DFT results

ordered Si0.5Ge0.5 (F-43m, No. 216), Ge primary knock-on atom (PKA), 144-atom cell, T = 0 K, struck atom bound to 4 Si atoms, initial momentum tilted about 3° from [-1-1-1] and 3° from the direction of a bonding partner, Si atom 2.4 Å forward along the recoil axis at a lateral offset of 0.1 Å by r2SCAN molecular dynamics (remark: not checked against measurements) → minimum recoil energy to leave any persistent lattice defect 11.4 eV, threshold displacement energy for Frenkel pair formation (not necessarily involving the struck atom) 11.4 eV
aqueous cleavage of the Si-O bond of Si(OH)3-OH by water (helped by H3PO4), 3 additional explicit water molecules, 1 M etchant, associative mechanism by ωB97M-V/SMD//B3LYP-D4 (remark: this method missed its lab check) → Gibbs free energy of the reactant complex relative to the separated reactants at 25 °C 27.5 kJ/mol, Gibbs free energy at 25 °C of adduct intermediate Int1 referenced to the infinitely separated reactants 78.7 kJ/mol, G(INT2, adduct) − G(separated reactants) at 25 °C 66.8 kJ/mol, ΔGPC relative to isolated reactants (T = 25 °C) 17.2 kJ/mol
antipolar orthorhombic (Pbca) Hf0.5Zr0.5O2 with Sb on 18.8% of the cation sites and compensating vacancies on 4.69% of the O sites, stress-free, one quasi-random Hf13Zr13Sb6O61 cell by HSE06 on r2SCAN+rVV10 geometries (remark: not checked against measurements; the antipolar phase is strongly distorted) → total energy relative to the ferroelectric orthorhombic phase (Pca21) 24.1 meV per formula unit
O-site vacancy in amorphous quaternary In–Ga–Zn–O, In:Ga:Zn = 1:3:6, number of atoms: 154, sample index: 2 by r2SCAN (remark: a learned potential made the glass; not checked against measurements) → ⟨E⟩ over all locally relaxed O sites minus E of the most stable configuration found, charge state +2 1.70 eV, spread (standard deviation) of the site energies over all O sites in charge state +2, each locally relaxed 0.69 eV
YCI (C2/m, No. 12), at the r2SCAN equilibrium geometry, lattice constants ordered b < a < c by HSE06 + Boltzmann transport with a constant mean free path (remark: the same calculation in r2SCAN missed its lab check; without dispersion, so weakly bound layers or chains may lie too far apart; so anisotropic that a polycrystal's value can lie far from the mean; numerically unsure, as it hardly conducts in one direction) → apparent carrier concentration from the magnitude of the mean Hall coefficient at 295 K 0.172 ×10²² cm⁻³
α-In2Se3-type monolayer of Ga2Se3 in its polar form, the polar form is taken with its fourfold metal below and sixfold above, in an applied vertical field D/ε0, positive upward, atoms held fixed, steps are vacuum above minus below, without the applied field's own drop by HSE06 on r2SCAN+rVV10 geometries (remark: not checked against measurements) → potential jump in a -2 V/nm applied perpendicular field -2934.1 mV, potential jump in a 0 V/nm applied perpendicular field -1329.4 mV, potential jump in a 2 V/nm applied perpendicular field 277.0 mV
gaseous BMe2(NEt2), name: (diethylamino)dimethylborane by binary-encounter-Bethe (BEB) theory on Hartree-Fock orbitals with an ωB97M-V threshold (remark: not checked against measurements) → electron-impact total ionization cross section (TICS) at 70 eV 20.4 Å², electron-impact total ionization cross section (TICS) at 100 eV 19.9 Å², electron-impact total ionization cross section (TICS) at 200 eV 15.8 Å², electron-impact total ionization cross section (TICS) at 500 eV 9.24 Å², electron-impact total ionization cross section (TICS) at 1000 eV 5.59 Å²
amorphous mixed oxide of indium, gallium and zinc in the atomic proportions 2:1:3, O atom (bonded to 2 In and 2 Zn at 2.01 to 2.30 Å), non-defective cell, melt-quench realization 1 by HSE06 on r2SCAN geometries (remark: such values missed their lab check; a learned potential made the glass) → electric quadrupole coupling constant C_Q of the O-17 nucleus -1.97 MHz
La-doped zinc-blende Ga0.75Sc0.25N (12.5% of cations replaced), σ = 0, single SQS configuration, Ga30Sc12La6N48 by PBEsol (remark: not checked against measurements) → ΔE relative to wurtzite 52.3 meV per formula unit
TiCl4(a) → TiCl3(a) + Cl(a) on Si-terminated C54-TiSi2(111) with 8.8 atoms/nm² of predeposited Si, surface cell area 1.36 nm² by rev-vdW-DF2 (remark: this method missed its lab check on clean surfaces' barriers) → activation energy from the adsorbed reactant 0.30 eV, transition-state energy relative to the gas-phase reactant -0.23 eV, ETS(covered) − ETS(clean), both relative to the gas phase 0.29 eV
wurtzite GaN with Mg on 4.17% of the cation sites and Ti on 4.17% of the cation sites, stress-free, one quasi-random Ga44Mg2Ti2N48 cell by LDA (remark: not checked against measurements) → a-axis lattice constant 3.164 angstrom, c-axis lattice constant 5.142 angstrom
hydrogen abstraction from H2O* by acac*, yielding OH* and Hacac*, on Pt(111), Hacac: acetylacetone (enol), acac: acetylacetonate by rev-vdW-DF2 → transition-state O–H bond length for the bond being broken 1.23 angstrom, O-H bond length in the transition state (forming bond) 1.21 angstrom, TS imaginary mode frequency with a frozen slab (absolute value) 795 cm-1, q_ads(TS), net Bader charge -0.26 e, ZPE(TS) − ZPE(reactant state) -0.09 eV
bare W(110), reaction Hf(NMe2)4 → C8H23HfN4* + H* (by C-H scission; Hf(NMe2)4 = tetrakis(dimethylamido)hafnium) at a full inhibitor layer of acetylacetone (enol) (bound by Hacac → C5H7O2* + ½ H2; 2.7 per nm²), less one molecule per cell,, 1.48 nm² cell by r2SCAN+rVV10 → length of the reacting C–H bond in the transition-state structure 1.57 angstrom, length of the reacting H–W bond in the transition-state structure 1.84 angstrom, length of the reacting C–W bond in the transition-state structure 2.40 angstrom
F-doped amorphous In-Ga-O (one F_O, In:Ga = 1:1), in place of an O atom that had two Ga neighbors at 1.88 and 1.90 Å and one In neighbor at 2.18 Å by HSE06 (relaxed in HSE06) (remark: a learned potential made the glass; not checked against measurements; one site in one model; may include the glass's own relaxation) → transition level ε(+/-) measured down from the CBM -0.62 eV
the aqueous cleavage of the Sn-O bond of Sn(OH)3-OGa(OH)2(H2O) (a cluster model of an oxide of In, Ga, Zn or Sn, such as IGZO or ITO) by HCl, 3 further explicit waters, etchant at 1 mol/L, its parts already together, a path on which the metal first binds the new group by r2SCAN-D4/SMD//B3LYP-D4 (remark: this method missed its lab check; the metal has fewer neighbors than in many solids, so may react far more easily than its film; the metal may hold too few waters; ωB97M-V's barriers on metals are below measured ones; forms with a further bridge, which can be much lower, were left out) → Δ‡G at 25 °C (greatest increase from the reactants or any preceding local minimum) 47.4 kJ/mol, common logarithm of the transition-state theory (TST) rate per bond per second with 1 molar pre-associated etchant at 25 °C 4.5
4H-SiC(000-1) (rest of the surface covered with H), reaction H(g) + F* → HF(g) (abstraction by a radical) at a surface C atom, with H bound to one C next to the site, in a cell of 0.98 nm² by transition-state theory on RPBE//r2SCAN+rVV10 (remark: r2SCAN+rVV10 missed its lab check on barriers) → base-10 logarithm of the forward reaction rate (s⁻¹ per vacant site) for the gaseous reactant at 1 Torr and 1100 °C 4.4, base-10 logarithm of the forward reaction rate (s⁻¹ per vacant site) for the gaseous reactant at 1 Torr and 1350 °C 4.7, base-10 logarithm of the forward reaction rate (s⁻¹ per vacant site) for the gaseous reactant at 1 Torr and 1600 °C 4.9
monoclinic HfO2, gold at the hafnium position (Au(Hf)), charge 0, spin 1/2, about C1 symmetry, nucleus: O with 1 Au at 1.98 Å and 2 Hf at 2.09 to 2.13 Å, 2.77 Å from the atom with the most spin by PBEsol on HSE06 geometries (remark: this charge is never the stable one) → ¹⁷O Fermi contact term -4.26 MHz, ¹⁷O anisotropic HFCC A_aniso (A∥ = A_iso + 2A_aniso) -3.82 MHz, ¹⁷O quadrupole coupling constant -7.12 MHz, local spin population from Voronoi analysis 0.022 electrons
silanol-terminated SiO2 (α-cristobalite, (101) face) with 4.9 single ≡Si–OH sites per nm², In atom (in C2H6InO3; bonded to 2 C, and to O of the surface) of the adsorbed product of the step O-InMe2* + O3 → O-InMe(CH2-OOOH)* (earlier: InMe3 binds at O-H and loses Me as CH4), surface coverage 0.61 nm⁻² by HSE06 ΔSCF on r2SCAN+rVV10 geometries (remark: not checked against measurements; the product may have lower forms) → XPS chemical shift of In 3d5/2 referenced to In bound to 3 C in gaseous In(CH3)3 0.32 eV
ordered In0.125Al0.875N (Cm, No. 8), yttrium at the aluminum position (Y(Al)), ordered alloy, Wyckoff position 2a, coordinated by 4 N at an average distance of 1.91 Å by r2SCAN → nearest-neighbour Y–N distance, charge state +1 2.17 angstrom, distance of the Y atom from the lattice site, charge +1 0.08 angstrom, nearest-neighbour Y–N distance, charge state 0 2.18 angstrom, distance of the Y atom from the lattice site, charge 0 0.04 angstrom
Ta (Im-3m, No. 229), hydrogen interstitial migration, at the top of the highest barrier on the 3D diffusion pathway, 5 Ta neighboring H by r2SCAN → energy ħω of the lower of the two H modes transverse to the diffusion path (frozen lattice) 164 meV, energy ħω of the higher of the two H modes transverse to the diffusion path (frozen lattice) 237 meV
cubic Y2O3, vacancy-mediated silicon diffusion on the yttrium sublattice, path: the lowest for long-range travel, charge -2 by r2SCAN (remark: a rival form or path lies close; not checked against measurements) → volume of migration, defined as +∂Em/∂p -7.0 Å³, minimum ∂Em/∂ε_biax over orientations, (001) plane, tensile strain positive -17 meV/%, maximum ∂Em/∂ε_biax over orientations, (001) plane, tensile strain positive 195 meV/%, (∂Em/∂ε)_min over orientations, uniaxial stress along [110], tension positive -47 meV/%, highest change in migration barrier per unit tensile strain over all orientations, uniaxial stress along [110] 189 meV/%
the gas-phase dissociative ionization e⁻ + W(C6H6)(CO)2 → W(CO)2⁺ + C6H6 + 2 e⁻ by B2GP-PLYP-D3(BJ)//ωB97X-D3(BJ) (remark: not checked against measurements; a ground state's spin is unsure) → reaction threshold energy from thermochemistry at 0 K 11.33 eV
gas-phase dissociative electron attachment e⁻ + GeMe2(OMe) → GeMe(OMe)⁻ + CH3 by PBE0-D3(BJ)//ωB97X-D3(BJ) (remark: not checked against measurements) → reaction threshold energy from thermochemistry at 0 K 1.16 eV
a-InGaZnO4 (low density, 5.24 g/cc), O atom (bonded to 1 In, 1 Ga and 1 Zn; 3.68 Å from the defect) at interstitial H (charge -1; as H on metal; nearest metals In at 1.8 Å, Zn at 2.7 Å, Zn at 2.7 Å, Ga at 2.9 Å and Ga at 3.3 Å) by HSE06 on r2SCAN geometries (remark: such values missed their lab check; a learned potential made the glass; usually not the lowest form at this charge) → electric quadrupole coupling constant C_Q of the O-17 nucleus 5.75 MHz